{"formula": "cubic silicon carbide", "sg": "F-43m", "case": "Na_i at the C core of the Lomer edge dislocation, Burgers vector 1/2⟨110⟩, line along ⟨110⟩, glide plane (001), core structure: 5/7 ring, one defect per 12.3 Å of line", "xc": "DFT (r2SCAN)", "remark": "the crystal between the cell's cores is strongly sheared", "shortest interatomic distance from Na in the bulk crystal (charge state +1) [Å]": 1.99, "q_Löwdin(Na), bulk, defect charge +1 [e]": 0.80}